- θ-Al2O3 (C2/m), +1.12% shear strain between [100] and [010]: mBJ direction-averaged hole mass m<sub>h</sub> (harmonic mean) 4.133 m0
- MnRh (Pm-3m, No. 221), magnetic configuration: parallel: PBEsol+SOC electronic DOS in a window of about ±0.4 eV centered on the Fermi energy 0.779 states/eV per atom, largest atomic spin magnetic moment 3.391 Bohr magnetons, largest orbital moment magnitude on any atom 0.023 Bohr magnetons; vs experiment: MnRh (tetragonal CuAu (L1_0) type, P4/mmm): ordered moment 2.3 μB (for Mn, 77 K, neutron diffraction)
- C<sub>4</sub>H<sub>9</sub>N<sub>7</sub> (P2<sub>1</sub>/m, No. 11): HSE06+BSE binding energy E<sub>bind</sub> of the lowest momentum-direct exciton 2.922 eV, first bright exciton energy E<sub>X</sub> 4.748 eV, RI at 589 nm (incl. excitons) 1.752
- Zr<sub>4</sub>Ga<sub>3</sub>Al (Pmm2, No. 25): optB86b-vdW electronic DOS in a window of about ±0.2 eV centered on the Fermi energy 0.655 states/eV per atom